First-principles data

SiMe2(NMe2)2 adsorbed on θ-TaN(0001), with a full layer of NH in the places of the next N, coverage 1.12 per nm², intact by r²SCAN+rVV10 (remark: an idealized termination) -> minimum non-bonding H···H separation, adsorbate to surface 2.04 Å, largest Δr(Si–N) upon adsorption 0.026 Å, largest Δr(C–N) upon adsorption 0.010 Å
SiMe3(NMe2) adsorbed on β-Si3N4(0001) with 6.0 Si-H and 6.0 NH per nm², 0.67 intact molecules per nm² by r²SCAN+rVV10 -> minimum non-bonding H···H separation, adsorbate to surface 2.11 Å, largest Δr(Si–N) upon adsorption 0.018 Å